Calculated properties

- diamond-cubic Ge (Fd-3m), C–In complex (C_Ge–In_Ge), at the measured lattice, charge -1, atom: In with 1 C at 2.27 Å and 3 Ge at 2.60 to 2.61 Å, part of the defect: HSE06 ΔSCF on r²SCAN geometries (remark: such values missed their lab check, which had only other elements; one k-point can split like atoms by about 0.3 eV) In 3d XPS chemical shift vs. In on the Ge site (q = -1) 0.27 eV